Computed values

* InGaZnO<sub>4</sub> [#10], Li<sub>Zn</sub>–Vac<sub>In</sub> pair, with its cations ordered, on the In site with 6 O neighbours at a mean 2.19 Å, net spin 2 μB at charge 0 and 1 μB at charge -1: HISS (remark: the same atoms are lower as another defect; from an extrapolated curve; such barriers missed their lab check, and real ones can be far lower) classical hole capture barrier at charge -1 from the configuration coordinate diagram 0.03 eV